First-principles data

| formula | symmetry | functional | total magnetic moment per atom [μB/atom] |
|---|---|---|---|
| CdCrF6 | R-3 | HLE16 | 0.2 |